DFT results

pre-reactive complex for the protonolysis reaction Sn(CH3)2F2 + HF → Sn(CH3)F3 + CH4 in the gas phase, total electron spin 0 by PBE0-D3(BJ)//ωB97X-D3(BJ) (remark: not checked against measurements) → enthalpy at 298 K relative to the separated reactants -38.2 kJ/mol
an intermediate of the gas-phase ligand exchange MoCl5 + Al(N(CH3)2)3 → Mo(N(CH3)2)Cl4 + Al(N(CH3)2)2Cl, doublet, with both the old and the new bonds by ωB97M-V//ωB97X-D3(BJ) (ωB97X-V for some structures) (remark: not checked against measurements) → enthalpy at 298 K relative to the separated reactants -154.0 kJ/mol
product complex of the gas-phase abstraction Pt(MeCp)(CH3)3 + O → Pt(cyclo[C(CH2)CHCHCHCH])(CH3)3 + OH, triplet electronic state by r2SCAN-D4//ωB97X-D3(BJ) (remark: not checked against measurements) → enthalpy at 298 K relative to the separated reactants -92.2 kJ/mol
reactant complex of the gas-phase insertion ScCp2Cl + SiH2 → Sc(SiH2Cl)Cp2, total electron spin 0 by r2SCAN-D4//ωB97X-D3(BJ) (remark: not checked against measurements) → enthalpy at 298 K relative to the separated reactants -129.6 kJ/mol
ligand-transfer intermediate in the gas-phase reaction WOF4 + BCl3 → WOClF3 + BCl2F, singlet state, old and new bonds both present by PBE0-D3(BJ)//ωB97X-D3(BJ) (remark: not checked against measurements) → enthalpy at 298 K relative to the separated reactants 6.8 kJ/mol
reactant complex of the gas-phase protolysis Ti(N(CH3)2)3Cp + HCOOH → Ti(N(CH3)2)3(HCOO) + CpH, total electron spin 0 by ωB97M-V//ωB97X-D3(BJ) (remark: not checked against measurements) → enthalpy at 298 K relative to the separated reactants -48.5 kJ/mol
intermediate of the gas-phase ligand exchange Ti(CH3)2Cp2 + AlH3 → TiH(CH3)2Cp + AlH2Cp, singlet state, old and new bonds both present by ωB97M-V//ωB97X-D3(BJ) (remark: not checked against measurements) → enthalpy at 298 K relative to the separated reactants -4.3 kJ/mol
GaF3···CH3C(O)OH reactant complex on the gas-phase protonolysis pathway to Ga(CH3C(O)O)F2 + HF, total electron spin 0 by PBE0-D3(BJ)//ωB97X-D3(BJ) (remark: not checked against measurements) → enthalpy at 298 K relative to the separated reactants -156.7 kJ/mol
the reactant complex of the gas-phase ligand exchange SiHCl(CH3)2 + AlH3 → SiH2ClCH3 + AlH2(CH3), singlet by ωB97M-V//ωB97X-D3(BJ) (remark: not checked against measurements) → enthalpy at 298 K relative to the separated reactants -43.1 kJ/mol
product complex of the gas-phase abstraction Ru(cod)(CO)3 + O → Ru(cyclo[CH2CH2CHCHCH2CHCHCH])(CO)3 + OH, triplet; cod: 1,5-cyclooctadiene by r2SCAN-D4//ωB97X-D3(BJ) (remark: not checked against measurements) → enthalpy at 298 K relative to the separated reactants -239.1 kJ/mol
product complex of the gas-phase ligand exchange Ta(N(CH3)2)5 + Al(CH3)3 → Ta(N(CH3)2)4(CH3) + Al(N(CH3)2)(CH3)2, total electron spin 0 by ωB97M-V//ωB97X-D3(BJ) (remark: not checked against measurements) → enthalpy at 298 K relative to the separated reactants -98.4 kJ/mol
an intermediate of the gas-phase ligand exchange RhCl(CO)2 + BBr3 → RhBr(CO)2 + BBr2Cl, singlet, with both the old and the new bonds by ωB97M-V//ωB97X-D3(BJ) (remark: not checked against measurements) → enthalpy at 298 K relative to the separated reactants -124.1 kJ/mol